Computed values

formula; symmetry; case; theory; remark; result
rhombohedral CdPbSeTe; R3m, #160; ε_biax = -0.5% in the (0001) plane; PBE; -; strain perpendicular to the (0001) plane 0.539 %
Sr2TiMnO6; P4/mmm; +2% uniaxial strain along [100]; LAK; "not the ground state; doubtful"; "electronic density of states near the Fermi level (within about 0.2 eV) 0.029 states/eV per atom; spin polarization ratio near the Fermi energy -32.70 %"